DFT results

Crystal & Symmetry & System & Theory & Remark & Result \\
\hline
BaSrY2Se6 & Cm, no. 8 & - & MACE-MPA-0+D3(BJ) (machine-learned potential) & doubtful: it relaxed to a cell whose proportions differ from the given one's by over 8% & formation energy -1.7 eV per atom \\
MgLu2HfO6 & R3, no. 146 & - & LDA & doubtful: it includes the strain energy of another functional's geometry & formation energy -3.7 eV per atom \\
LuPtP & P-6m2, no. 187 & - & MS0 & - & average volume per atom 18 Å³ per atom \\
Bi2O2S & P-3m1, no. 164 & ε_biax = -2% in the (0001) plane & PET-OMat-S (machine-learned potential) & - & E_strain 6.664 meV/atom; average in-plane normal stress (+ tensile, − compressive) -2.970 GPa \\
MgZnO2 & I41/amd, no. 141 & ε_biax = -0.75% in the (001) plane & PBEsol & - & E_strain 1.154 meV/atom; average in-plane normal stress (+ tensile, − compressive) -2.106 GPa \\
Sr2NiCuP2 & P-6m2, no. 187 & - & PBEsol & doubtful & free-carrier plasma energy in the c direction 0.374 eV; out-of-plane (c-axis) ρλ product 403.9 10⁻¹⁶ Ω m² \\
ZrSnGe2O8 & Imm2, no. 44 & - & HSE06 & - & calculated bandgap 3.5 eV \\
La2Ta3NbIr4 & C222, no. 21 & - & MACE-MPA-0 (machine-learned potential) & - & bulk modulus K 139 GPa \\